Computed values

DFT (r2SCAN) gives Ce_{Al} in corundum (Al2O3) (defect charge of +1) a displacement of Ce from the lattice site of 0.41 Å.
HSE06 (partly with r2SCAN force constants) + T-matrix and Boltzmann transport gives Y on Al's site in wurtzite AlN (P63mc) (neutral, 1e20 defects/cm³) (remark: the same calculation in r2SCAN missed its lab check) a mean phonon-defect scattering rate from the mass change alone (2 THz) of 0.77 ns⁻¹, a mean phonon-defect scattering rate from the mass change alone (3 THz) of 5.7 ns⁻¹, a mean phonon-defect scattering rate from the mass change alone (4 THz) of 35 ns⁻¹, a mean phonon-defect scattering rate from the mass change alone (6 THz) of 200 ns⁻¹, a mean phonon-defect scattering rate from the mass change alone (8 THz) of 60 ns⁻¹ and a mean phonon-defect scattering rate from the mass change alone (12 THz) of 62 ns⁻¹.
transition-state theory on optB88-vdW//r2SCAN+rVV10 predicts that the reaction MoO2(acac)2 → C10H13MoO6* + H* (by C-H scission; MoO2(acac)2 = bis(acetylacetonato)dioxomolybdenum) at a full inhibitor layer of aniline (bound by aniline → C6H6N* + ½ H2; 2.0 per nm²), less one molecule per cell, on bare (110) face of tungsten (1.48 nm² slab cell, gas phase at 10 Pa) (remark: not checked against measurements; with estimated vibrations) has a Arrhenius activation energy of the reaction from the adsorbed state (250 °C) of 0.30 eV, a log10 of the rate constant of the reaction from the adsorbed state in s⁻¹ (250 °C) of 10.2, a log10 of the reverse rate constant in s⁻¹ (250 °C) of 4.3 and a log10 of the reaction probability per collision (250 °C) of 0.0.
r2SCAN-D4//ωB97X-D3(BJ) predicts that the gas-phase ligand-exchange reaction HfCl4 + SiH2I2 → HfCl3I + SiH2ClI (remark: not checked against measurements) has an activation enthalpy at 298 K (from separated reactants, singlet path) of 78.7 kJ/mol.